First-principles data

formula & space group & functional & largest spin moment within a sphere without 4f moments [μB] & best other order less best altermagnet [meV per magnetic atom] \\
\hline
cubic Laves phase Mn$_2$Tb & - & r²SCAN & 3.89 & -15 \\
monoclinic OsSm$_2$LiO$_6$ & #14 & r²SCAN & 1.34 & -1.0 \\